Calculated properties

With PBEsol, we obtain for monoclinic tantalum hafnium silicide (TaHfSi$_2$) [P2$_1$/m] an average Ta-site bond length (7 nearest neighbors) of 2.666 angstrom.
With PBEsol, we obtain for monoclinic hafnium tantalum silicide (HfTa$_3$Si$_4$) [Pm] an average Ta-site bond length (7 nearest neighbors) of 2.646 angstrom.
With PBE, we obtain for ZrTa3Si4 [Pm] an average Ta-site bond length (7 nearest neighbors) of 2.677 angstrom.